Simulation summary

compound  space group  case  functional  remark  result
the gas-phase protolysis Ti(CH3)Cl3 + HCl → TiCl4 + CH4  -  -  r2SCAN-D4//ωB97X-D3(BJ)  the same calculation in ωB97M-V missed its lab check on activation energies  activation enthalpy at 298 K (from separated reactants, singlet path) 33.1 kJ/mol
CHCCHCHC* → CHCCH* + CHC* on Cu(111)  -  -  rev-vdW-DF2  not checked against measurements  reaction energy (each species adsorbed separately) 1.08 eV
aqueous conversion of [Cu(SO3)(H2O)3] (square pyramidal, doublet, ligand bound by 2 O) to [Cu(SO3)(H2O)2] (square planar, doublet, ligand bound by 2 O)  -  balanced by liquid water; ligand, in any protonation state: sulfite  r2SCAN-D4/SMD//B3LYP-D4 with no outer waters  not checked against measurements  standard Gibbs energy change at 25 °C 6.6 kJ/mol
a free-standing (100) film of 6 cation layers cut from monoclinic (P21/c) HfO2  -  with 1 HF taken up on each face per 27 Å² cell  HSE06 on r2SCAN+rVV10 geometries  not checked against measurements; sensitive to the arrangement of H; the k-mesh can miss a band edge  electron affinity (from the bulk band edge, mean of both faces) 3.44 eV
4-layer stack of InSe in AbbA BccB AbbA BccB stacking  -  sites lettered from the bottom, anions in capitals  rev-vdW-DF2 with spin-orbit coupling  not checked against measurements  mean electrostatic potential at layer 2's atoms minus layer 1's (from the bottom) 10.2 mV; mean electrostatic potential at layer 3's atoms minus layer 2's (from the bottom) 12.7 mV; mean electrostatic potential at layer 4's atoms minus layer 3's (from the bottom) -30.7 mV
α-quartz SiO₂  P3₂21  fluorine at an interstitial site  r2SCAN  the guest may have taken a host atom's site  distance from the F atom to its nearest neighbour, Si (charge +1) 1.70 Å
polar orthorhombic (Pca21) Hf0.5Zr0.5O2 with Al on 3.12% of the cation sites, Sc on 3.12% of the cation sites and compensating vacancies on 1.56% of the O sites  -  stress-free, one quasi-random Hf15Zr15AlScO63 cell  HSE06  not checked against measurements  calculated band gap (counting any defect levels) 5.4 eV
t-phase (P42/nmc) Hf₀.₅Zr₀.₅O₂ with Y dopants on 6.25% of cation sites and both compensating (1.56%) and uncompensated (1.56%) vacancies on the O sublattice  -  stress-free, one quasi-random Hf15Zr15Y2O62 cell  r2SCAN+rVV10  this method missed its lab check  energy relative to the polar Pca21 phase 11.9 meV per formula unit
pristine W(110)  -  reaction Mo(cht)(CO)3 → Mo(cht)(CO)2* + CO* (Mo(cht)(CO)3 = tricarbonyl(cycloheptatriene)molybdenum) at a full inhibitor layer of acetic acid (bound by AcOH → C2H3O2* + ½ H2; 7.4 per nm²), less one molecule per cell,, 1.48 nm² cell, gas at 10 Pa  transition-state theory on r2SCAN+rVV10  not checked against measurements; a lower path may exist; an unconfirmed saddle; with estimated vibrations  log10 of the net rate per site in s⁻¹, ignoring competing reactions (150 °C) -18.7; log10 of the net rate per site in s⁻¹, ignoring competing reactions (250 °C) -16.0; log10 of the net rate per site in s⁻¹, ignoring competing reactions (350 °C) -14.1
Si  -  niobium at an interstitial site, charge +2, spin 3/2, about Td symmetry, nucleus: Si with 4 Si at 2.34 to 2.36 Å, 4.83 Å from the atom with the most spin, mean of 4 alike  HSE06  sensitive to the k-mesh; rough, as it's sensitive to the k-mesh; the isotropic part lacks core polarization  isotropic ²⁹Si hyperfine coupling a -9.12 MHz; axial ²⁹Si hyperfine coupling b (A∥ = a + 2b) -1.45 MHz
AlCl3 adsorbed on β-Si3N4(0001) with 6.0 OH and 6.0 NH per nm²  -  coverage 0.67 per nm², intact  ωB97M-V//r2SCAN+rVV10  not checked against measurements; the surface is metastable, as it has a lower form; a bond of the surface opens  adsorption energy (against half a free Al2Cl6 molecule) -1.56 eV
AlN(10-10), with one OH on each top Al and one H on each top N, after replacing 1.1 OH per nm² by F  -  0.93 nm² cell  RPBE//r2SCAN+rVV10  the starting surface has a lower form  shift of the vacuum level from the unmodified surface (against the potential deep in the slab) 0.23 eV
ferroelectric LiTaO3  R3c  As on Ta's site  r2SCAN  -  distance from the As atom to its nearest neighbour, O (charge +1) 1.80 Å; displacement of the As atom from the lattice site (charge +1) 0.16 Å; distance from the As atom to its nearest neighbour, O (charge 0) 1.81 Å; displacement of the As atom from the lattice site (charge 0) 0.03 Å; distance from the As atom to its nearest neighbour, O (charge -2) 1.87 Å; displacement of the As atom from the lattice site (charge -2) 0.20 Å
gaseous Hf(O)H  -  name: hydridooxohafnium  ωB97M-V//ωB97X-D3(BJ)  -  Hf 6s share of the orbital emptied by vertical ionization 53 %; Hf 5d share of the orbital emptied by vertical ionization 29 %; H 1s share of the orbital emptied by vertical ionization 5 %; share of the orbital emptied by vertical ionization that lies outside the free atoms' occupied shells 11 %; root-mean-square radius of the orbital emptied by vertical ionization 1.8 Å
cubic GaP  F4̄3m  Ga-site Al at the (111) ISF, charge 0  HSE06 on r2SCAN geometries (VASP)  not checked against measurements  segregation energy (on the site nearest the fault plane, negative if bound) -0.008 eV
isolated system of one neutral magnesium atom and one neutral tin atom  -  lowest electronic state found, relative to the separate atoms  scalar-relativistic ωB97M-V  not checked against measurements  interaction energy (0.2 Å apart) 10711.8 eV; interaction energy (0.25 Å apart) 6593.2 eV; interaction energy (0.3 Å apart) 4370.7 eV; interaction energy (0.35 Å apart) 3049.0 eV; interaction energy (0.4 Å apart) 2165.9 eV; interaction energy (0.45 Å apart) 1558.0 eV
GaN  -  osmium on the gallium site, net spin 1 μB at charge +2 and 0 μB at charge +1  DD-r2SCAN  such values missed their lab check  vertical emission energy if radiative (electron capture at charge +2) 1.91 eV; vertical photoionization energy (electron release from charge +1) 2.96 eV; vertical emission energy if radiative (hole capture at charge +1) 0.73 eV; vertical photoionization energy (hole release from charge +2) 1.78 eV
gaseous TiCp2  -  name: bis(cyclopentadienyl)titanium  B2GP-PLYP-D3(BJ)//ωB97X-D3(BJ)  the singlet is spin-contaminated, so the true gap is probably about twice this  electronic energy of the singlet relative to the triplet 0.27 eV
amorphous 1:1:2 indium-gallium-zinc oxide  -  O atom (bonded to 2 In and 2 Zn at 1.94 to 2.13 Å), defect-free, quenched sample 6  LAK on r2SCAN geometries  such values missed their lab check; a learned potential made the glass  quadrupole coupling C_Q of ¹⁷O 1.98 MHz
gaseous OsF5  -  name: osmium pentafluoride  r2SCAN-D4//ωB97X-D3(BJ)  not checked against measurements  vertical ionization energy 11.19 eV; adiabatic ionization energy 10.73 eV; vertical electron affinity 3.12 eV; adiabatic electron affinity 3.73 eV; anion vertical detachment energy 4.47 eV
amorphous Ta₂O₅ with 4.7 OH/nm²  -  bis(cyclopentadienyl)dimethylhafnium adsorbed, 1.27 nm² cell  optB88-vdW//r2SCAN+rVV10  not checked against measurements; one patch of a glass that a learned potential made; the slab has a lower form  molecular adsorption energy (negative if bound) -1.49 eV
gas-phase dissociative ionization e⁻ + PH2(OEt) → PH(OEt) + H⁺ + 2 e⁻  -  -  CCSD(T)//ωB97X-D3(BJ)  not checked against measurements  thermochemical threshold energy at 0 K 16.91 eV
a-Al₂O₃ between two TiN(001) contacts  -  N atom (bonded to 6 Ti at 2.11 to 2.13 Å; 4.2 Å into the electrode from the electrode's outer plane) in a stack  r2SCAN ΔSCF  atoms' shifts narrowly missed their lab check; one small model of the interface; the stack has a lower, rebuilt form  core-level N 1s binding energy (from the Fermi level, calibrated to one measured line) 397.13 eV; core-level N 1s binding-energy shift (relative to the mean line inside the electrode) 0.00 eV
the reaction cyclo[CCHCHCHCH]* → CHCHCHCHC* on Co(0001)  -  -  harmonic transition-state theory on optB88-vdW//rev-vdW-DF2  the same calculation in rev-vdW-DF2 missed its lab check on barriers  log10 of the forward rate constant in s⁻¹ (200 °C) 7.9; log10 of the forward rate constant in s⁻¹ (300 °C) 8.7; log10 of the forward rate constant in s⁻¹ (400 °C) 9.3; log10 of the backward rate constant in s⁻¹ (300 °C) 4.5
amorphous Al2O3 with 7.2 F per nm²  -  C atom (bonded to H and 3 F) of intact adsorbed CHF3, coverage 0.90 per nm²  r2SCAN ΔSCF on r2SCAN+rVV10 geometries  not checked against measurements; one small patch, and a learned potential made the glass; the surface is metastable, as it has a lower form  initial-state part of the C 1s shift (relative to C bonded to H and 3 F in gaseous CHF3) 1.36 eV
bare TiN(100) slab  -  dicarbonyl(methylcyclopentadienyl)(nitrosyl)molybdenum adsorbed on a full inhibitor layer of acetic acid (bound by AcOH → C2H3O2* + ½ H2; 5.6 per nm²), less one molecule per cell,, 1.78 nm² cell  optB88-vdW//r2SCAN+rVV10  not checked against measurements; its electronic state is in doubt  molecular adsorption energy (negative if bound) -1.36 eV
clean W(110) vs. amorphous HfO₂ with 6.7 OH/nm²  -  initial uptake of MoO2Cl2 with no inhibitor, precursor at 10 Pa  transition-state theory on optB88-vdW//r2SCAN+rVV10 (no better than guessing on published processes)  r2SCAN+rVV10 missed its lab check on sticking probabilities; first steps on ideal surfaces, not a film's selectivity; one patch of a glass that a learned potential made; this approach missed its lab check on selectivity; uptake on W(110) may be too high  log10 of the uptake rate on W(110) over that on HfO2 (250 °C) 0.0; log10 of the uptake rate on W(110) over that on HfO2 (400 °C) 0.0; log10 of the uptake rate on W(110) over that on HfO2 (550 °C) 0.1
surface reaction BH₃_ads → BH₂_ads + H_ads on Mo(110) with 6.2 × 10¹⁴ cm⁻² of preadsorbed Br  -  1.12 nm² cell  optB88-vdW//rev-vdW-DF2  not checked against measurements  reaction energy (each species adsorbed separately) -0.24 eV
cubic BAs  F-43m  Ga on B's site, neutral  r2SCAN  -  displacement of Ga from the lattice site 0.00 Å
first intermediate in the aqueous cleavage of the Si-O bond of Si(OH)F2-OSi(OH)3 (a cluster model of SiO2) by HF with H3O⁺  -  3 further explicit waters, etchant at 1 mol/L, its parts already together, associative path; at this point: adduct  ωB97M-V/SMD//B3LYP-D4  -  Si-O Wiberg bond order (bond to the leaving group) 0.67; intrinsic atomic orbital charge on the central Si 2.02 e; intrinsic atomic orbital charge on the leaving O -1.02 e
gas-phase dissociation Al(CH2Ph)Cl2 → AlCl2 + CH2Ph  -  -  PBE0-D3(BJ)//ωB97X-D3(BJ)  not checked against measurements  bond dissociation energy at 0 K 2.86 eV
eta2-CuAl  C2/m  -  r2SCAN + Boltzmann transport  this method missed its lab check  phonon-limited resistivity at 295 K (xx, along a) 5.74 μΩ cm; phonon-limited resistivity at 295 K (yy, along b) 3.98 μΩ cm; phonon-limited resistivity at 295 K (zz) 4.81 μΩ cm; phonon-limited resistivity at 295 K (xz) 0.680 μΩ cm; phonon-limited resistivity at 295 K (averaged over directions) 4.69 μΩ cm